Compound  Symmetry  Case  Functional  Remark  Result
SrRhPF  P4/nmm  S substituting for P, 1 in 8  r2SCAN+SOC  -  density of states within about 0.4 eV of the Fermi energy 0.326 states/eV per atom
orthorhombic Mg₂AuZn₃  Fmmm, No. 69  neutral Au-on-Mg antisite defect (next to 2 Au, 2 Mg and 10 Zn), 36-atom host supercell  DFT-PBEsol  -  density of states within about 0.4 eV of the Fermi energy 0.282 states/eV per atom
tetragonal SrZr₂Pt₂  I4/mmm, No. 139  neutral native Pt interstitial, 25-atom host supercell  DFT-HSE06  -  density of states within about 0.4 eV of the Fermi energy 0.447 states/eV per atom
tetragonal Ta₂Ru₃Co₃  P4mm, No. 99  Pt incorporated on the Co sublattice (next to 4 Co, 4 Ru and 4 Ta), substituted fraction x = 1/12  r2SCAN+rVV10  -  density of states within about 0.4 eV of the Fermi energy 0.961 states/eV per atom
monoclinic ZrTiSe₄  P2/m, No. 10  Ag incorporated on the Zr sublattice, substituted fraction x = 1/4  DFT (LDA)  -  density of states within about 0.4 eV of the Fermi energy 0.349 states/eV per atom
hexagonal V₄AuSiC₂  P6̄m2, No. 187  -  DFT-PBEsol  -  density of states within about 0.4 eV of the Fermi energy 0.684 states/eV per atom
monoclinic Zr₂Ti₃V₃N₄  Pm, No. 6  S incorporated on the N sublattice (next to 2 Ti and 4 V), substituted fraction x = 1/8  DFT-HSE06  -  density of states within about 0.4 eV of the Fermi energy 0.409 states/eV per atom
Sc2RhGa8  Cmmm  -  DFT (LDA)  -  density of states within about 0.4 eV of the Fermi energy 0.333 states/eV per atom
orthorhombic Mo₂IrRh₅  Amm2, No. 38  -  DFT-HSE06  -  density of states within about 0.4 eV of the Fermi energy 0.604 states/eV per atom
monoclinic Ir₂CuZn₃  P2/m, No. 10  -  DFT-r2SCAN  -  density of states within about 0.4 eV of the Fermi energy 0.239 states/eV per atom; shear modulus (VRH average) 76.61 GPa; Hill-averaged Young's modulus 202.9 GPa; Poisson's ratio νH in the Hill approximation 0.324; polycrystalline P-wave velocity 4.676 km/s; transverse sound velocity vt of the polycrystalline aggregate 2.387 km/s
A15 trivanadium silicide  -  Cr incorporated on the Si sublattice, substituted fraction x = 1/8  optPBE-vdW  -  density of states within about 0.4 eV of the Fermi energy 1.195 states/eV per atom
tetragonal NpS₂  P4/nmm, No. 129  Sb incorporated on the S sublattice (5-fold site), 6.25% Sb doping  PBEsol+SOC  -  density of states within about 0.4 eV of the Fermi energy 1.728 states/eV per atom; total spin magnetic moment of the cell 23.71 Bohr magnetons; maximum site-projected spin moment 3.121 Bohr magnetons; maximum magnitude of the site-projected orbital moment 2.963 Bohr magnetons
L12 Fe3Ga  Pm-3m  -  DFT-r2SCAN  -  density of states within about 0.4 eV of the Fermi energy 0.461 states/eV per atom; spin polarisation near the Fermi level -45.47 %; shear modulus (VRH average) 57.53 GPa; Hill-averaged Young's modulus 155.3 GPa; elastic stiffness c11 192.1 GPa; elastic stiffness c12 162.3 GPa
monoclinic SnSi₇  P2₁/m, No. 11  -  DFT-r2SCAN  -  density of states within about 0.4 eV of the Fermi energy 0.110 states/eV per atom
monoclinic HfTiMo₂N₄  C2/m, No. 12  -  r2SCAN+SOC  -  density of states within about 0.4 eV of the Fermi energy 0.394 states/eV per atom
rhombohedral SrCa₂Mg₉  R3̄m, No. 166  -  LDA+U  -  density of states within about 0.4 eV of the Fermi energy 0.631 states/eV per atom
orthorhombic Ta₇Nb₅  Cmmm, No. 65  Cr incorporated on the Nb sublattice (site 3 of 3), substituted fraction x = 1/10  r2SCAN+SOC  -  density of states within about 0.4 eV of the Fermi energy 1.298 states/eV per atom
orthorhombic Sr₂Rh₄Sn₃Sb  C222, No. 21  Pb incorporated on the Sn sublattice (5-fold site), substituted fraction x = 1/9  DFT-HSE06  -  density of states within about 0.4 eV of the Fermi energy 0.414 states/eV per atom
Au2In3Sn  P-4m2  neutral In vacancy (site 1 of 3), 24-atom cell  DFT-HSE06  -  density of states within about 0.4 eV of the Fermi energy 0.299 states/eV per atom
tetragonal BaCu₂Sb₂  P4/nmm, No. 129  neutral vacant Sb site (4-fold site), 30-atom host supercell  DFT-PBEsol  -  density of states within about 0.4 eV of the Fermi energy 0.317 states/eV per atom
tetragonal PtNiCu₂  I4/mmm, No. 139  Mn incorporated on the Ni sublattice, substituted fraction x = 1/8  DFT-r2SCAN  doubtful  density of states within about 0.4 eV of the Fermi energy 0.941 states/eV per atom; spin polarisation near the Fermi level -14.90 %; total spin magnetic moment of the cell 5.682 Bohr magnetons; maximum site-projected spin moment 4.022 Bohr magnetons
hexagonal ZrNbW₂N₄  P6̄m2, No. 187  neutral vacant N site (next to 3 W and 3 Zr), 32-atom host supercell  DFT-PBEsol  -  density of states within about 0.4 eV of the Fermi energy 0.340 states/eV per atom
monoclinic PtPdIn  C2/m, No. 12  neutral vacant Pt site (next to 4 In, 6 Pd and 2 Pt), 36-atom host supercell  DFT-PBEsol  -  density of states within about 0.4 eV of the Fermi energy 0.356 states/eV per atom
tetragonal Ti₂Al₃  P4/m, No. 83  -  DFT-r2SCAN  -  density of states within about 0.4 eV of the Fermi energy 0.562 states/eV per atom
rhombohedral Na₂TcI₆  R3̄, No. 148  -  r2SCAN+rVV10  -  density of states within about 0.4 eV of the Fermi energy 0.833 states/eV per atom
cubic BaCu₃O₄  Pm3̄n, No. 223  -  DFT-r2SCAN  -  density of states within about 0.4 eV of the Fermi energy 0.515 states/eV per atom
Hf4S5Se2Te  Cm  Br substituting for S (site 2 of 5), 1 in 20  vdW-DF-C09  -  density of states within about 0.4 eV of the Fermi energy 0.232 states/eV per atom
triclinic VCrRu₁₀  P1, No. 1  -  SOGGA  -  density of states within about 0.4 eV of the Fermi energy 0.900 states/eV per atom; alloy formation enthalpy from the Cm parent compounds CrRu₅ and VRu₅ 0.017 meV/atom
Hf2TaNb3N6  P3m1  neutral N vacancy (site 3 of 6), 48-atom cell  r2SCAN+SOC  -  density of states within about 0.4 eV of the Fermi energy 0.272 states/eV per atom
hexagonal Nb₄ZnSnC₂  P6̄m2, No. 187  neutral Sn-on-Nb antisite defect (site 1 of 2), 32-atom host supercell  optPBE-vdW  -  density of states within about 0.4 eV of the Fermi energy 0.525 states/eV per atom
tetragonal Co₃Ni₄  I4/mmm, No. 139  -  DFT (LDA)  -  density of states within about 0.4 eV of the Fermi energy 1.315 states/eV per atom; spin polarisation near the Fermi level -54.76 %; maximum site-projected spin moment 1.633 Bohr magnetons
Fe3Ge  Pm-3m  Si substituting for Fe, 1 in 24  DFT-PBEsol  -  density of states within about 0.4 eV of the Fermi energy 0.944 states/eV per atom; spin polarisation near the Fermi level -37.11 %; total spin magnetic moment of the cell 42.63 Bohr magnetons; maximum site-projected spin moment 2.522 Bohr magnetons